We ran PBEsol+D3 on PbMgLa2O5 (space group Immm) (on the lattice of BaMgLa2O5) and found that its hole mass (harmonic mean over directions) is 0.899 m_e. We ran DFT-PBEsol on ZrTiPd2Cu2Al2 (space group P-4m2) (+0.75% uniaxial strain along [001]) and found that its calculated band gap is 0.0 eV.